Crystal, Symmetry, Method, Frequency of the lowest Γ-point optical mode (negative values denote imaginary frequencies) [1/cm]
HfTe2S, "P2_1/m, no. 11", rVV10, 49.53